First-principles data

formula, system, theory, remark, electron affinity [eV]
CdI2, "sheet, +0.75% biaxial strain in its plane", HSE06, -, 3.46
ordered Sn0.5Ge0.5Se1.25S0.75, "2D form, +2.4% biaxial strain in its plane", LDA, doubtful, 6.01
Sb4Se3Te3, sheet, PBEsol, doubtful, 4.29
ordered SnSeTe0.25S0.75, "2D form, on the lattice of Zr4Se4TeS3", PBE, -, 5.13
CaZnCl4, 2D form, HSE06@PBE, -, 3.45
WTe2, sheet, HSE06@PBE, "doubtful: the step to a band edge, which was taken from another method's bands, may not hold here", 3.09
Sb3InSe2Te4, sheet, HSE06@PBE, doubtful, 4.28
InSbSe2Te, "2D form, on the lattice of BiSbSe2Te", optB86b-vdW, doubtful, 5.18